Computed values

HSE06 hybrid DFT run on wurtzite aluminum nitride, point defect K_{Al}, in its lowest form at each charge (remark: not checked against measurements) finished: transition level above the valence band top at a hydrostatic volume change of -1.5% (-1/-2) = 2.211 eV, transition level above the valence band top at a hydrostatic volume change of +1.5% (-1/-2) = 2.163 eV, transition level above the valence band top at -2% biaxial strain in the (001) plane (-1/-2) = 2.411 eV, transition level above the valence band top at +2% biaxial strain in the (001) plane (-1/-2) = 1.934 eV, transition level above the valence band top at -1% strain under uniaxial stress along [100] in the most favourable orientation (-1/-2) = 2.243 eV, transition level above the valence band top at +1% strain under uniaxial stress along [100] in the most favourable orientation (-1/-2) = 2.146 eV
HSE06 hybrid DFT run on rutile tin dioxide, (N_{O}–N_{O}) defect complex, in its lowest form at each charge (remark: the supercell may bias an open shell's anisotropy; its two charges lie on unlike sites or axes; not checked against measurements) finished: transition level above the valence band top at a hydrostatic volume change of -1.5% (+2/0) = 1.976 eV, transition level above the valence band top at a hydrostatic volume change of +1.5% (+2/0) = 1.978 eV, transition level above the valence band top at -2% biaxial strain in the (001) plane (+2/0) = 2.080 eV, transition level above the valence band top at +2% biaxial strain in the (001) plane (+2/0) = 1.924 eV, transition level above the valence band top at -1% strain under uniaxial stress along [100] in the most favourable orientation (+2/0) = 2.004 eV, transition level above the valence band top at +1% strain under uniaxial stress along [100] in the most favourable orientation (+2/0) = 1.988 eV
HSE06 hybrid DFT run on monoclinic zirconia, point defect Co_{Zr}, in its lowest form at each charge (remark: the supercell may bias an open shell's anisotropy; not checked against measurements) finished: transition level above the valence band top at a hydrostatic volume change of -1.5% (0/-1) = 0.877 eV, transition level above the valence band top at a hydrostatic volume change of +1.5% (0/-1) = 0.910 eV, transition level above the valence band top at -2% biaxial strain in the (001) plane (0/-1) = 0.974 eV, transition level above the valence band top at +2% biaxial strain in the (001) plane (0/-1) = 0.830 eV, transition level above the valence band top at -1% strain under uniaxial stress along [100] (0/-1) = 0.902 eV, transition level above the valence band top at +1% strain under uniaxial stress along [100] (0/-1) = 0.878 eV
HSE06 hybrid DFT run on diamond cubic Si (Fd-3m), interstitial C next to interstitial N, in its lowest form at each charge finished: transition level above the valence band top at a hydrostatic volume change of -1.5% (0/-1) = 0.823 eV, transition level above the valence band top at a hydrostatic volume change of +1.5% (0/-1) = 0.847 eV, transition level above the valence band top at -2% biaxial strain in the (001) plane in the most favourable orientation (0/-1) = 0.664 eV, transition level above the valence band top at +2% biaxial strain in the (001) plane in the most favourable orientation (0/-1) = 0.655 eV, transition level above the valence band top at -1% strain under uniaxial stress along [110] in the most favourable orientation (0/-1) = 0.749 eV, transition level above the valence band top at +1% strain under uniaxial stress along [110] in the most favourable orientation (0/-1) = 0.792 eV
HSE06 hybrid DFT run on 3C-silicon carbide (#216), point defect Si_{C}, in its lowest form at each charge (remark: not checked against measurements) finished: transition level above the valence band top at a hydrostatic volume change of -1.5% (+1/0) = 0.377 eV, transition level above the valence band top at a hydrostatic volume change of +1.5% (+1/0) = 0.335 eV, transition level above the valence band top at -2% biaxial strain in the (001) plane in the most favourable orientation (+1/0) = 0.396 eV, transition level above the valence band top at +2% biaxial strain in the (001) plane in the most favourable orientation (+1/0) = 0.228 eV, transition level above the valence band top at -1% strain under uniaxial stress along [110] in the most favourable orientation (+1/0) = 0.358 eV, transition level above the valence band top at +1% strain under uniaxial stress along [110] in the most favourable orientation (+1/0) = 0.332 eV
HSE06 hybrid DFT run on ordered Hf₀.₅Zr₀.₅O₂ (#7), (V_{O}–Hᵢ) defect complex, an ordered alloy, in its lowest form at each charge (remark: the supercell may bias an open shell's anisotropy; not checked against measurements) finished: transition level above the valence band top at a hydrostatic volume change of -1.5% (-2/-3) = 5.437 eV, transition level above the valence band top at a hydrostatic volume change of +1.5% (-2/-3) = 5.379 eV, transition level above the valence band top at -2% biaxial strain in the (001) plane (-2/-3) = 5.465 eV, transition level above the valence band top at -1% strain under uniaxial stress along [100] (-2/-3) = 5.354 eV, transition level above the valence band top at +1% strain under uniaxial stress along [100] (-2/-3) = 5.447 eV
HSE06 hybrid DFT run on zinc-blende Si₀.₅Ge₀.₅, (P_{Ge}–Oᵢ) defect complex, an ordered alloy, in its lowest form at each charge (remark: not checked against measurements) finished: transition level above the valence band top at a hydrostatic volume change of -1.5% (+1/-1) = 0.923 eV, transition level above the valence band top at a hydrostatic volume change of +1.5% (+1/-1) = 0.985 eV, transition level above the valence band top at -2% biaxial strain in the (001) plane in the most favourable orientation (+1/-1) = 0.765 eV, transition level above the valence band top at -1% strain under uniaxial stress along [110] in the most favourable orientation (+1/-1) = 0.876 eV, transition level above the valence band top at +1% strain under uniaxial stress along [110] in the most favourable orientation (+1/-1) = 0.944 eV
HSE06 hybrid DFT run on zinc-blende gallium phosphide (#216), point defect V_{Ga}, in its lowest form at each charge (remark: not checked against measurements) finished: transition level above the valence band top at a hydrostatic volume change of -1.5% (-1/-2) = 0.817 eV, transition level above the valence band top at a hydrostatic volume change of +1.5% (-1/-2) = 0.854 eV, transition level above the valence band top at +2% biaxial strain in the (001) plane in the most favourable orientation (-1/-2) = 0.770 eV, transition level above the valence band top at -1% strain under uniaxial stress along [110] in the most favourable orientation (-1/-2) = 0.752 eV, transition level above the valence band top at +1% strain under uniaxial stress along [110] in the most favourable orientation (-1/-2) = 0.828 eV
HSE06 hybrid DFT run on monoclinic gallium oxide, (F_{O}–V_{Ga}) defect complex, in its lowest form at each charge (remark: the supercell may bias an open shell's anisotropy; not checked against measurements) finished: transition level above the valence band top at a hydrostatic volume change of -1.5% (0/-1) = 1.169 eV, transition level above the valence band top at a hydrostatic volume change of +1.5% (0/-1) = 1.247 eV, transition level above the valence band top at -2% biaxial strain in the (001) plane (0/-1) = 1.069 eV, transition level above the valence band top at +2% biaxial strain in the (001) plane (0/-1) = 1.260 eV, transition level above the valence band top at -1% strain under uniaxial stress along [100] (0/-1) = 1.184 eV, transition level above the valence band top at +1% strain under uniaxial stress along [100] (0/-1) = 1.231 eV
HSE06 hybrid DFT run on monoclinic HfO2 (P21/c), Zr on Hf's site, in its lowest form at each charge (remark: the supercell may bias an open shell's anisotropy; not checked against measurements) finished: transition level above the valence band top at a hydrostatic volume change of -1.5% (0/-1) = 5.643 eV, transition level above the valence band top at a hydrostatic volume change of +1.5% (0/-1) = 5.529 eV, transition level above the valence band top at -2% biaxial strain in the (001) plane (0/-1) = 5.724 eV, transition level above the valence band top at +2% biaxial strain in the (001) plane (0/-1) = 5.459 eV, transition level above the valence band top at -1% strain under uniaxial stress along [100] (0/-1) = 5.642 eV, transition level above the valence band top at +1% strain under uniaxial stress along [100] (0/-1) = 5.512 eV
HSE06 hybrid DFT run on zincite (zinc oxide), (Cu_{Zn}–V_{O}) defect complex, in its lowest form at each charge (remark: not checked against measurements) finished: transition level above the valence band top at a hydrostatic volume change of -1.5% (+1/-1) = 1.863 eV, transition level above the valence band top at a hydrostatic volume change of +1.5% (+1/-1) = 2.161 eV, transition level above the valence band top at +2% biaxial strain in the (001) plane (+1/-1) = 2.295 eV, transition level above the valence band top at -1% strain under uniaxial stress along [100] in the most favourable orientation (+1/-1) = 1.961 eV, transition level above the valence band top at +1% strain under uniaxial stress along [100] in the most favourable orientation (+1/-1) = 2.039 eV
HSE06 hybrid DFT run on bromellite (beryllium oxide), (V_{Be}–Hᵢ) defect complex, in its lowest form at each charge (remark: not checked against measurements) finished: transition level above the valence band top at a hydrostatic volume change of -1.5% (0/-1) = 1.576 eV, transition level above the valence band top at a hydrostatic volume change of +1.5% (0/-1) = 1.562 eV, transition level above the valence band top at -2% biaxial strain in the (001) plane (0/-1) = 1.512 eV, transition level above the valence band top at +2% biaxial strain in the (001) plane (0/-1) = 1.504 eV, transition level above the valence band top at -1% strain under uniaxial stress along [100] in the most favourable orientation (0/-1) = 1.565 eV, transition level above the valence band top at +1% strain under uniaxial stress along [100] in the most favourable orientation (0/-1) = 1.555 eV
HSE06 hybrid DFT run on beta-silicon nitride, (C_{Si}–O_{N}) defect complex, in its lowest form at each charge (remark: the supercell may bias an open shell's anisotropy; its two charges lie on unlike sites or axes; not checked against measurements) finished: transition level above the valence band top at a hydrostatic volume change of -1.5% (0/-1) = 3.909 eV, transition level above the valence band top at a hydrostatic volume change of +1.5% (0/-1) = 3.819 eV, transition level above the valence band top at -2% biaxial strain in the (001) plane (0/-1) = 3.621 eV, transition level above the valence band top at +2% biaxial strain in the (001) plane (0/-1) = 4.121 eV, transition level above the valence band top at -1% strain under uniaxial stress along [100] in the most favourable orientation (0/-1) = 3.930 eV, transition level above the valence band top at +1% strain under uniaxial stress along [100] in the most favourable orientation (0/-1) = 3.973 eV
HSE06 hybrid DFT run on CuAu-I ordered In₀.₅Ga₀.₅As (#115), point defect As_{Ga}, an ordered alloy, in its lowest form at each charge (remark: not checked against measurements) finished: transition level above the valence band top at a hydrostatic volume change of -1.5% (+1/0) = 0.570 eV, transition level above the valence band top at -2% biaxial strain in the (001) plane (+1/0) = 0.524 eV, transition level above the valence band top at -1% strain under uniaxial stress along [100] of the tetragonal cell (+1/0) = 0.501 eV, transition level above the valence band top at +1% strain under uniaxial stress along [100] of the tetragonal cell (+1/0) = 0.513 eV
HSE06 hybrid DFT run on InGaZnO4 (P2/m), Re on Ga's site, with its cations ordered, in its lowest form at each charge (remark: the supercell may bias an open shell's anisotropy; not checked against measurements) finished: transition level above the valence band top at a hydrostatic volume change of -1.5% (+4/+3) = 0.408 eV, transition level above the valence band top at -2% biaxial strain in the (001) plane (+4/+3) = 0.619 eV, transition level above the valence band top at +2% biaxial strain in the (001) plane (+4/+3) = 0.562 eV, transition level above the valence band top at -1% strain under uniaxial stress along [100] (+4/+3) = 0.506 eV, transition level above the valence band top at +1% strain under uniaxial stress along [100] (+4/+3) = 0.539 eV
HSE06 hybrid DFT run on hexagonal lanthanum oxide, (Si_{La}–V_{O}) defect complex, in its lowest form at each charge (remark: the supercell may bias an open shell's anisotropy; its two charges lie on unlike sites or axes; not checked against measurements) finished: transition level above the valence band top at a hydrostatic volume change of -1.5% (+2/+1) = 4.027 eV, transition level above the valence band top at a hydrostatic volume change of +1.5% (+2/+1) = 4.037 eV, transition level above the valence band top at -2% biaxial strain in the (001) plane (+2/+1) = 3.968 eV, transition level above the valence band top at +2% biaxial strain in the (001) plane (+2/+1) = 3.956 eV, transition level above the valence band top at -1% strain under uniaxial stress along [100] in the most favourable orientation (+2/+1) = 4.010 eV, transition level above the valence band top at +1% strain under uniaxial stress along [100] in the most favourable orientation (+2/+1) = 4.064 eV